DFT results

SrHOCl in P63mc, no. 186 was studied in SevenNet-0 (machine-learned potential), where its average volume per atom equals 19.3 Å³ per atom.
Al5P4Sb in I-4 was studied in DFT-LDA, where its hole eff. mass (directional harmonic avg.) equals 0.316 m₀.
Within N12, Pd3Se2 in R32 is found to have a ΔEf of -0.27 eV per atom.
BaRhO6I in P312, no. 149 was studied in r2SCAN+D3(BJ)-ATM (remark: without LO-TO splitting), where its highest-frequency Γ mode without LO–TO splitting equals 668 cm⁻¹.
Within DFT (PBEsol), Pt2CdCu in P4/mmm, no. 123 is found to have a resistivity ρ at 300 K of 4.1 μΩ cm.
Within HSE06 hybrid DFT, La2CoCuC in P4/mmm, no. 123 is found to have a mean density of states in a window of roughly ±0.2 eV centred on EF of 0.361 states/eV per atom.
BaP3 in C2/m (+2% biaxial strain in the (100) plane) was studied in DFT (PBEsol), where its strain energy equals 5.014 meV per atom and its average in-plane normal stress (+ tensile, − compressive) equals 1.675 GPa.
Within MACE-MPA-0 (machine-learned potential), MnZn2CoSe4 in P-42m, no. 111 (under uniaxial strain of -0.75% in the [001] direction) (remark: doubtful: it relaxed to a cell whose proportions differ from the given one's by over 8%; without LO-TO splitting) is found to have a highest-frequency Γ mode without LO–TO splitting of 200 cm⁻¹.
Within HSE12s+SOC, Ti4In3 in P6/mmm is found to have a frequency of the lowest Γ-point optical mode (negative values denote imaginary frequencies) of 62.04 cm⁻¹.
NiC2N2SeS in Cm, no. 8 was studied in rVV10, where its average volume per atom equals 16.8 Å³ per atom.
LaPt3P in P4mm, no. 99 was studied in DFT (PBEsol), where its frequency of the lowest Γ-point optical mode (negative values denote imaginary frequencies) equals 80.50 cm⁻¹, its phonon-induced electrical resistivity parallel to the basal plane at 300 K equals 40.60 μΩ cm, its phonon-limited resistivity along the c axis at 300 K equals 31.34 μΩ cm, its EPC constant λ equals 0.451 and its electron mean free path (EMFP) at 300 K equals 5.022 nm.
Within WC, In3GaSb4 in I-42m, no. 121 is found to have an average volume per atom of 33.6 Å³ per atom.